DFT results

According to r2SCAN with HSE06 band edges, zirconium on the yttrium site in YB$_3$O$_6$ (space group #72) has an acceptor ionization energy (0/−1) of 6.84 eV and a (0/−1) thermodynamic transition level below the conduction band edge of 0.09 eV. At the r2SCAN with HSE06 band edges level, ruthenium on the titanium site in rhombohedral BaTiO$_3$ (space group #160) (remark: further charges may be stable) shows a (+4/+3) thermodynamic transition level above the valence band edge of 0.54 eV and a (+3/+2) thermodynamic transition level above the valence band edge of 0.78 eV.